Simulation summary

Formula; Symmetry; Method; Result
Zr3HfSe8; R-3m, no. 166; r2SCAN+rVV10; "calculated smallest valence-to-conduction band separation at the same k-point 0.55 eV; calculated electronic band gap E_g with SOC included 0.39 eV"
Ni14TiMg; P4/mmm, no. 123; r2SCAN; "mean atoms-in-molecules (AIM) charge on Mg 1.60 e; mean atoms-in-molecules (AIM) charge on Ti 1.43 e; mean atoms-in-molecules (AIM) charge on Ni -0.22 e"